{"formula": "WS3", "sg": "P6/mmm", "xc": "PET-OMAD-S (machine-learned potential)", "c44 [GPa]": 16.74, "νH": 0.285, "longitudinal wave velocity of the polycrystalline aggregate [km/s]": 5.429, "polycrystalline shear wave velocity [km/s]": 2.977, "θD from the mean sound velocity [K]": 329.4}
{"formula": "HgZn3S2Te2", "sg": "P3m1, #156", "xc": "PET-MAD-S 1.6 (machine-learned potential)", "c44 [GPa]": 19.50}
{"formula": "Cs2SBr3I3", "sg": "R3m, #160", "xc": "SevenNet-l3i5 (machine-learned potential)", "c44 [GPa]": 2.74, "νH": 0.362, "longitudinal wave velocity of the polycrystalline aggregate [km/s]": 1.774, "polycrystalline shear wave velocity [km/s]": 0.825, "θD from the mean sound velocity [K]": 79.08}
{"formula": "ordered Cd0.25Zn0.75Se", "sg": "P3m1, #156", "xc": "Stillinger-Weber (force field)", "c44 [GPa]": 24.18}
{"formula": "hcp Tl", "xc": "PET-OMat-S (machine-learned potential)", "c44 [GPa]": 2.30, "νH": 0.457, "longitudinal wave velocity of the polycrystalline aggregate [km/s]": 1.707, "polycrystalline shear wave velocity [km/s]": 0.481, "θD from the mean sound velocity [K]": 51.73, "measured": "C44 7.3 GPa (hexagonal, single crystal, 298 K, adiabatic), Poisson's ratio 0.45 (α-Tl, hcp), longitudinal speed of sound 1630 m/s (hcp), transverse speed of sound 480 m/s, Debye temperature 78 K (hcp)"}
{"formula": "ordered Mg0.4Zn0.6Se", "sg": "R3m, #160", "xc": "MACE-MPA-0 (machine-learned potential)", "c44 [GPa]": 17.74, "νH": 0.318, "longitudinal wave velocity of the polycrystalline aggregate [km/s]": 4.359, "polycrystalline shear wave velocity [km/s]": 2.250, "θD from the mean sound velocity [K]": 256.0}
{"formula": "Cs2SnGeCl6", "sg": "P4/mmm, #123", "xc": "PET-MAD-S 1.6 (machine-learned potential)", "c44 [GPa]": 8.52}
{"formula": "SnSi11", "sg": "R3, #146", "xc": "PET-OMat-S (machine-learned potential)", "c44 [GPa]": 46.66}
{"formula": "TaMoCo6", "sg": "P4/mmm, #123", "xc": "PET-OMat-S (machine-learned potential)", "c44 [GPa]": 160.1, "νH": 0.271, "longitudinal wave velocity of the polycrystalline aggregate [km/s]": 5.909, "polycrystalline shear wave velocity [km/s]": 3.312, "θD from the mean sound velocity [K]": 482.7}
{"formula": "HgMnSSe", "sg": "R3m, #160", "xc": "PET-OMat-S (machine-learned potential)", "c44 [GPa]": 1.28, "highest Gamma-point phonon wavenumber of the calculated cell [cm^-1]": 341.9, "νH": 0.306}
{"formula": "Sr2MnVO6", "sg": "P4/mmm", "xc": "PET-OMat-S (machine-learned potential)", "c44 [GPa]": 89.64}
{"formula": "AlNi2Cu2", "sg": "R-3m, #166", "xc": "PET-OMat-S (machine-learned potential)", "c44 [GPa]": 58.06, "νH": 0.332, "longitudinal wave velocity of the polycrystalline aggregate [km/s]": 5.440, "polycrystalline shear wave velocity [km/s]": 2.731, "θD from the mean sound velocity [K]": 399.9}
{"formula": "Eu2SnTiO6", "sg": "P4/mmm, #123", "xc": "MACE-MPA-0 (machine-learned potential)", "c44 [GPa]": 84.00}
{"formula": "YSc2InN4", "sg": "I-4m2", "xc": "PET-OMat-S (machine-learned potential)", "c44 [GPa]": 124.9, "νH": 0.225, "longitudinal wave velocity of the polycrystalline aggregate [km/s]": 7.461, "polycrystalline shear wave velocity [km/s]": 4.445, "θD from the mean sound velocity [K]": 626.9}
{"formula": "In", "sg": "I4/mmm", "xc": "r²SCAN", "c44 [GPa]": 8.29, "measured": "C44 6.55 GPa (single crystal, 293 K)"}
{"formula": "W4AlC3", "sg": "P6_3/mmc, #194", "xc": "PET-OMAD-S (machine-learned potential)", "c44 [GPa]": 120.6}